formula  symmetry  system  method  remark  result
NbMo2ReS8  No. 156  -  PBE+D3(BJ)  -  mean density of states in a window of roughly ±0.4 eV centred on E_F 0.372 states/eV per atom; spin polarisation near the Fermi level 11.57 %
NbW  No. 65  -  AM05  -  mean density of states in a window of roughly ±0.4 eV centred on E_F 0.694 states/eV per atom
NiNbO4  Immm  on the lattice of FeNbO4  PBE  -  mean density of states in a window of roughly ±0.4 eV centred on E_F 0.427 states/eV per atom; largest on-site spin moment 0.774 Bohr magnetons
SbB5P6  No. 38  on the lattice of AlB5P6  rev-vdW-DF2  -  mean density of states in a window of roughly ±0.4 eV centred on E_F 0.278 states/eV per atom
VNb2TaO8  No. 10  -  PBE  doubtful  mean density of states in a window of roughly ±0.4 eV centred on E_F 0.575 states/eV per atom; spin polarisation near the Fermi level 33.97 %
ordered Ta0.5Nb0.5Ru  No. 99  at 2 GPa  r2SCAN  doubtful: the average over energy may be far from the value at the Fermi level itself, and can even change the other way  mean density of states in a window of roughly ±0.4 eV centred on E_F 0.762 states/eV per atom
Rh3Se8  No. 148  -  PBE  -  mean density of states in a window of roughly ±0.4 eV centred on E_F 0.287 states/eV per atom
Mo3ReS8  No. 187  at 1.5 GPa  r2SCAN  -  mean density of states in a window of roughly ±0.4 eV centred on E_F 0.233 states/eV per atom
TaNb2Ru9  No. 164  -0.8% biaxial strain in the (10-10) plane  PBEsol  -  mean density of states in a window of roughly ±0.4 eV centred on E_F 1.085 states/eV per atom; strain-induced change in total energy 3.461 meV atom⁻¹; average in-plane stress (σ_xx + σ_yy)/2 (tensile > 0) -4.675 GPa
ordered Hf0.5Zr0.5TaS4  No. 10  -3% uniaxial strain along [010]  PBE+D3(BJ)  -  mean density of states in a window of roughly ±0.4 eV centred on E_F 0.327 states/eV per atom; strain-induced change in total energy 9.323 meV atom⁻¹; σ (uniaxial, tension positive) -5.143 GPa
Nb7MoN8  Pmm2  +2.4% biaxial strain in the (010) plane, other dimensions held  rev-vdW-DF2  -  mean density of states in a window of roughly ±0.4 eV centred on E_F 0.255 states/eV per atom
Zr4Co7Ge6  No. 229  -  LDA  -  mean density of states in a window of roughly ±0.4 eV centred on E_F 0.545 states/eV per atom
ordered TaW0.5Mo0.5S4  No. 8  +1.5% shear strain between [010] and [100]  LDA  -  mean density of states in a window of roughly ±0.4 eV centred on E_F 0.413 states/eV per atom; strain-induced change in total energy 0.252 meV atom⁻¹; shear stress σ_s 0.304 GPa
MnFe2Pd4Pt5  No. 25  +2% uniaxial strain along [010]  PBE  -  mean density of states in a window of roughly ±0.4 eV centred on E_F 0.886 states/eV per atom; spin polarisation near the Fermi level -21.32 %; largest on-site spin moment 3.802 Bohr magnetons
TaNSe  P21/c  +1.6% uniaxial strain along [010], other dimensions held  PBEsol  -  mean density of states in a window of roughly ±0.4 eV centred on E_F 0.143 states/eV per atom; strain-induced change in total energy 3.870 meV atom⁻¹; σ (uniaxial, tension positive) 5.410 GPa
ordered NbZr0.5Ti0.5O4  No. 25  -  PBE  doubtful  mean density of states in a window of roughly ±0.4 eV centred on E_F 0.556 states/eV per atom; spin polarisation near the Fermi level 21.71 %